First-principles data

When the (110) surface of MgScRhPd (F-43m) (8.9 Å film) is calculated with optB86b-vdW (remark: doubtful), the D(E) averaged from about 0.2 eV below to about 0.2 eV above E$_F$ is 0.493 states/eV per atom.